Computed values

With r2SCAN+rVV10, we obtain for the reaction O-AlMe2* + MeOH → O-AlMe(OMe)* + CH4 (co-reactant's ligand exchange; following O-H* + AlMe3 → O-AlMe2* + CH4; the grafted Al is bonded to one O and one OH of the surface) on α-cristobalite SiO2(101) with 4.9 single silanols per nm² (1.63 nm² cell) a top of the slab's occupied states referenced to vacuum after the step once any gaseous product has left of -7.49 eV, an E$_{LUMO}$ − E$_{vac}$ of the slab after reaction, with any gaseous byproduct removed of -1.25 eV and a reaction-induced change in the cell's outward surface dipole, with any gaseous byproduct removed, relative to the surface before the step of 0.58 e Å.